CdSb2 in I4122 by r2SCAN+rVV10 -> formation energy 0.0 eV per atom
Y6Al2C in Fm-3m by r²SCAN -> density 4.36 g/cm³, energy above competing phases 30 meV/atom, cohesive energy 4.77 eV/atom, states at Fermi level 0.76 per eV per atom
Ca2Mg(CO3)3 in P2_12_12_1, orthorhombic by r²SCAN -> volume 12 Å³ per atom
Ho2NiB10 in Pbam, orthorhombic by r²SCAN -> highest vibration at Γ, without the longitudinal shift 1263 cm⁻¹, lowest optical vibration 64 cm⁻¹, root-mean-square frequency of the vibrations 636 cm⁻¹
KPdTe in Pnma by PBEsol -> volume 30 Å³ per atom
AgScO2 in R-3m by an optimally tuned hybrid (PBE-based) -> tuned share of exact exchange at short range 39.4 %, spread of the Wannier function that it's tuned on 0.70 Å²
Ag2SiTe3(111) surface in Cc, monoclinic by r²SCAN -> surface energy 0.3 J/m²
Ba11Si2As8 in Iba2, orthorhombic, temperature: 300 by Boltzmann equation in PET-MAD, on a structure that the potential relaxed and DFT didn't -> mean lattice thermal conductivity at 300 K by the Boltzmann equation in a learned potential 0.37 W/(m K), lattice thermal conductivity in its best direction at 300 K by the Boltzmann equation in a learned potential 0.39 W/(m K), lattice thermal conductivity in its worst direction at 300 K by the Boltzmann equation in a learned potential 0.35 W/(m K), ratio of the best direction's lattice thermal conductivity to the worst's at 300 K by the Boltzmann equation in a learned potential 1.10, mean lattice thermal conductivity with one isotope of each element at 300 K by the Boltzmann equation in a learned potential 0.37 W/(m K), mean width of the phonons, as a share of their frequency, at 300 K by the Boltzmann equation in a learned potential 4.29 %
SrCaAuBi in P4/nmm, tetragonal by r2SCANh -> computed least direct gap 0.97 eV, density 7.53 g/cm³, energy above competing phases 44 meV/atom
Ta3W2Al in P4/mmm, (001) surface by r²SCAN -> surface energy 2.3 J/m²
LiGaAl2O5 in Ima2, orthorhombic by r²SCAN -> electronic permittivity 3.02, lowest optical vibration at Γ 82 cm⁻¹, highest vibration at Γ, with the longitudinal shift 977 cm⁻¹
HoTm in P-6m2, hexagonal by r²SCAN (remark: 4f moments left out) -> largest atomic moment 0.34 μB, magnetisation 0.22 T, size of the spin polarisation at Fermi level 1 %, lead of parallel spins over the best other order 6 meV per magnetic atom
LiGa2PS2 in Cmc2_1, orthorhombic by r2SCANh -> electronic permittivity 5.54, lowest optical vibration at Γ 68 cm⁻¹, highest vibration at Γ, with the longitudinal shift 437 cm⁻¹
SnP in P-3m1, trigonal by r²SCAN -> formation energy 0.0 eV per atom
ScHf3C4 in R-3m, rhombohedral by r²SCAN -> spin polarisation of the current, negative for the minority spin 0.00 %, lowest plasma frequency of any direction 3.68 eV, highest plasma frequency of any direction 4.76 eV, resistivity times mean free path 15.1 10⁻¹⁶ Ω m², resistivity times mean free path, along the best axis 13.4 10⁻¹⁶ Ω m², resistivity times mean free path, along the worst axis 20.5 10⁻¹⁶ Ω m²
HgAs2O6 in P-31m, trigonal by r2SCANh -> magnetic moment 0.0 μB per atom
LaAcAl2O6 in Fm-3m by r²SCAN -> shear modulus 139 GPa, Young's modulus 341 GPa
Ru2ZrSb in I4/mmm by r²SCAN (remark: the magnetic order is undecided) -> largest atomic moment 0.53 μB, magnetisation 0.17 T, size of the spin polarisation at Fermi level 100 %, lead of parallel spins over the best other order 3 meV per magnetic atom
Sr2LaN2 in R-3m, rhombohedral by r2SCAN, with independent particles -> film's extinction coefficient k at 365 nm 1.12, film's refractive index n at 365 nm 2.08
In3Sn3Sb2 in P-4m2 by r2SCAN, from the Fermi surface -> mean plasma frequency 2.54 eV
CoTi3I2 in P63mc by r²SCAN -> largest atomic moment 1.14 μB, magnetisation 0.08 T, size of the spin polarisation at Fermi level 34 %, lead of parallel spins over the best other order -113 meV per magnetic atom
LaNiPO in P4/nmm by r²SCAN -> bulk modulus 103 GPa
BaPdO3(10-11) surface in P6_3/mmc, hexagonal by r2SCAN+rVV10 (remark: perhaps lowered by a distortion) -> surface energy 1.1 J/m²
Ni2Cr2Ge2O9 in P-3c1 by r2SCAN+U -> largest atomic moment 2.40 μB, magnetisation 0.00 T, lead of parallel spins over the best other order -50 meV per magnetic atom